the gas-phase dissociation of the PH2(NiPr2)⁺ cation to PH2 plus a rearranged NiPr2⁺ was studied in ωB97M-V//ωB97X-D3(BJ) (remark: not checked against measurements; the ion is at best metastable), where its reaction energy for dissociation at 0 K equals -0.09 eV.
the gas-phase reaction W(PF3)4⁻ → W(PF3)3 + PF3⁻ was studied in ωB97M-V//ωB97X-D3(BJ) (remark: not checked against measurements), where its reaction energy for dissociation at 0 K equals 4.68 eV.
Within ωB97M-V//ωB97X-D3(BJ), the gas-phase dissociation MgCpPh⁻ → MgPh + Cp⁻ (remark: not checked against measurements) is found to have a reaction energy for dissociation at 0 K of 1.87 eV.
the gas-phase dissociation Hf(NMe2)2(OMe)⁺ → Hf(NMe2)(OMe) + NMe2⁺ (rearranged) was studied in ωB97M-V//ωB97X-D3(BJ) (remark: not checked against measurements), where its reaction energy for dissociation at 0 K equals 3.94 eV.